First-principles data

formula	space group	system	functional	remark	result
Cu2Ta4O11	P212121	-	r²SCAN+U	-	density 8.16 g/cm³; energy above competing phases 24 meV/atom
GaBa2LiP2H2	P-4m2	-	DFT-r2SCAN	-	bulk modulus 47 GPa
AgCd4O4	I4/m	(321) surface	DFT-PBEsol	perhaps lowered by a distortion	surface energy 0.51 J/m²
VCu2AgSe4	P-42m	temperature: 300	derived from AMSET without the carriers' screening of phonons (r²SCAN's bands fitted to HSE06's, with spin-orbit coupling), and from the phonons' Boltzmann equation (r²SCAN)	-	peak figure of merit with holes at 600 K for the lattice scaled from 300 K 0.73